titanium trialuminide (TiAl3) [No. 139], C in an interstitial position, lowest-energy site, C coordinated by 4 Al and 2 Ti, C from CH4 with H2 as by-product by RPBE on rescaled r2SCAN geometries (remark: not checked against measurements) → solution energy without ZPE correction 1.87 eV, energy of dissolution (r2SCAN ZPVE included) 1.34 eV
elemental rhodium (Rh) [No. 225], He in an interstitial position, energetically most favorable site, chemical potential taken from gaseous He by PBEsol on rescaled r2SCAN geometries (remark: not checked against measurements) → solution energy without ZPE correction 5.16 eV, energy of dissolution (r2SCAN ZPVE included) 5.25 eV
interstitial Li in 42% H a-SiC:H, in charge state +1, E_F = (E_VBM + E_CBM)/2, averaged over the most favourable site per cell by DD-PBE0 on r2SCAN geometries (remark: not checked against measurements; the glass is a bond-switching model; the glass settled further in some cells) → E_sol (ref. free Li atom) -1.52 eV
scandium trialuminide (Al3Sc) [No. 221], Mg on the Sc site, chemical-potential range limited by precipitation of the pure elements or by vacancies forming spontaneously, without other compounds as competing phases by r²SCAN (remark: not checked against measurements) → solution energy of Mg under Al-rich conditions, relative to bulk Mg 0.34 eV, solution energy of Mg under Sc-rich conditions, relative to bulk Mg 2.31 eV
molybdenum interstitial in methylated silica glass (SiCOH) with two methyls per three silicon atoms, in charge state +1, E_F = (E_VBM + E_CBM)/2, averaged over the most favourable site per cell by r2SCAN+rVV10 on r2SCAN geometries (remark: not checked against measurements; the glass is a bond-switching model) → insertion energy relative to bulk Mo 4.23 eV, E_sol (ref. free Mo atom) -1.75 eV
PSG with a 1:8 P:Si atomic ratio (modeled as Si32P4O74), one Xe atom, deepest energy well in a single cell, centered 3.23 Å from the closest atom of the undisturbed matrix, with a closest contact of 3.30 Å between Xe and O by r2SCAN on r2SCAN+rVV10 geometries (remark: not checked against measurements; the glass is a bond-switching model) → insertion energy (from the gas phase, negative when bound) 0.09 eV
interstitial In in a-SiN:H with 20 at.% H, in charge state +1, E_F = (E_VBM + E_CBM)/2, averaged over the most favourable site per cell by HSE06 on r2SCAN geometries (remark: not checked against measurements; the glass is a bond-switching model; the guest binds to a flaw of the glass in some cells) → E_sol (ref. free In atom) -0.94 eV
added Tl atom in a-SiCN:H (H content 39 at.%), charge state q = 0, lowest-energy site per supercell, averaged over supercells by PBEsol on r2SCAN geometries (remark: not checked against measurements; the glass is a bond-switching model) → insertion energy relative to bulk Tl 1.65 eV, E_sol (ref. free Tl atom) -0.73 eV
single La impurity atom in glassy SiOₓ with x = 1.5, in charge state +3, E_F = (E_VBM + E_CBM)/2, averaged over the most favourable site per cell by r²SCAN (remark: not checked against measurements; the glass is a bond-switching model; the glass settled further in some cells) → insertion energy relative to bulk La 2.00 eV, E_sol (ref. free La atom) -1.93 eV
extra zinc atom in a bond-switched, ordinary-density glassy SiO2 model, in charge state +2, E_F = (E_VBM + E_CBM)/2, averaged over the most favourable site per cell by HSE06 on r2SCAN geometries (remark: not checked against measurements; the glass is a bond-switching model) → E_sol (ref. free Zn atom) 1.17 eV
palladium (Pd) [No. 225], Cl–vacancy complex, vacancy creation plus Cl insertion from a Cl2 gas reservoir, Cl–Pd coordination number 12 by r²SCAN (remark: not checked against measurements; run without spin, though r2SCAN would give the crystal moments) → solution energy without ZPE correction 1.21 eV, ZPE-corrected solution energy 1.21 eV
a-SiOCN containing 11 at.% H (Si40O40N18C10H14 cell), one triplet O2 molecule, deepest energy well in a single cell, centered 3.26 Å from the closest atom of the undisturbed matrix, with a closest contact of 2.99 Å between O and H by r2SCAN on r2SCAN+rVV10 geometries (remark: not checked against measurements; the glass is a bond-switching model; the search can miss sites where the gas takes an electron or reacts) → insertion energy (from the gas phase, negative when bound) -0.12 eV
titanium disilicide (TiSi2) [No. 70], V_Ti–B complex, 4 Si and 2 Ti around B, counting Ti vacancy formation relative to pure Ti, B chemical potential set by its α-rhombohedral phase by RPBE on rescaled r2SCAN geometries (remark: not checked against measurements) → solution energy without ZPE correction 4.21 eV
bond-switching model of amorphous SiO2 at normal density, one CO2 molecule, deepest energy well in a single cell, centered 2.68 Å from the closest atom of the undisturbed matrix, with a closest contact of 2.73 Å between C and O by r2SCAN on r2SCAN+rVV10 geometries (remark: not checked against measurements; the glass is a bond-switching model) → insertion energy (from the gas phase, negative when bound) -0.22 eV
elemental tantalum (Ta) [No. 229], Cl in an interstitial position, ground-state site, Cl–Ta coordination number 6, chlorine uptake from HCl with H2 evolution by RPBE on rescaled r2SCAN geometries (remark: not checked against measurements) → solution energy without ZPE correction 3.03 eV, energy of dissolution (r2SCAN ZPVE included) 3.05 eV
Ti2AlC [P63/mmc], O trapped at a vacancy of C, O next to 6 Ti, including the vacancy's formation, O taken from H2O with release of H2, removed C referred to the pure element by r²SCAN (remark: not checked against measurements) → solution energy without ZPE correction -1.14 eV, ZPE-corrected solution energy -1.36 eV